Computed values

r²SCAN predicts that a Zn atom (bonded to 3 O; to 4 O without the defect; 1.93 Å from the defect) at an O vacancy with one H 2.8 Å away (charge -1; as H on metal; the missing O was bonded to 2 In and 1 Zn; the metals nearest to the vacant site are In at 1.8 Å, Zn at 1.9 Å, In at 2.5 Å, Zn at 2.7 Å and In at 3.6 Å) in a-In-Zn-O (cation ratio In:Zn = 5:1) (remark: such values missed their lab check; a learned potential made the glass; it may ionize in a larger cell; metals trap two of the electrons, and in HSE06 such forms are almost never as stable as charge +1) has a quadrupole coupling C_Q of ⁶⁷Zn of 9.2 MHz and a field-gradient asymmetry η of 0.56.